Calculated properties

According to WC, Mo3 Nb1 (space group R3̄m) has a theoretical band gap of 0.00 eV.